| Crystal | Space group | Theory | Result |
|---|---|---|---|
| monoclinic Zr$_2$TiSi$_3$O$_{12}$ | P2 | PBEsol | average distance between Ti and its 4 nearest neighbours 1.803 Å; average distance between Zr and its 4 nearest neighbours 1.978 Å |
| orthorhombic HfZr$_2$TiO$_8$ | Amm2 | PBEsol | average distance between Ti and its 4 nearest neighbours 1.960 Å |